Computed values

amorphous Si$_{44}$N$_{62}$H$_{26}$ (a model of SiN:H at 20 at.% H concentration), reaction Si-N + NH3 → Si-NH2 + H-N of one molecule with one Si-N bond, for one 1.71 Å Si–N linkage taken as typical, its attacked Si having 4 bonds to N and its outgoing N bridging 3 Si at 111° and 131° to the linkage, computed at the transition state; r²SCAN+rVV10 (remark: the glass is a bond-switching model; the attacked bond doesn't fully break); imag. freq. (rest of host fixed) 1321 cm-1; separation between the Si under attack and the departing N 1.92 angstrom; d(Si–N) between the attacked atom and the N from the molecule 1.86 angstrom; separation of the migrating hydrogen from the molecule-derived nitrogen 1.37 angstrom; leaving N–transferred H separation 1.25 angstrom
SiBCN glass (H atomic fraction 8%, model stoichiometry Si$_{28}$B$_{24}$N$_{54}$C$_{8}$H$_{10}$), reaction Si-N + H2O → Si-OH + H-N of one molecule with one Si-N bond, at one 1.72 Å bond picked as typical, with the attacked Si bonded to 3 N and 1 C, and the leaving N to 1 B and 2 Si at angles of 108° and 117° to the bond, at the transition state; r²SCAN+rVV10 (remark: the glass is a bond-switching model; other bonds change too; the attacked bond doesn't fully break); imag. freq. (rest of host fixed) 1337 cm-1; separation between the Si under attack and the departing N 1.80 angstrom; d(Si–O) between the attacked atom and the O from the molecule 2.41 angstrom; separation of the migrating hydrogen from the molecule-derived oxygen 1.30 angstrom; leaving N–transferred H separation 1.30 angstrom